Calculated properties

1. Li3Sn (space group Fm-3m): r2SCAN phonon-limited resistivity at 300 K along the best direction in r2SCAN 14.37 μΩ cm, ratio of the highest to the lowest resistivity by direction in r2SCAN 1, phonon-limited resistivity at 77 K by Ziman's formula in r2SCAN 2.25 μΩ cm, rise of the phonon-limited resistivity with temperature at 300 K in r2SCAN 0.379 % per K, Drude lifetime of the electrons at 300 K in r2SCAN 9.9 fs, plasma energy in r2SCAN 5.87 eV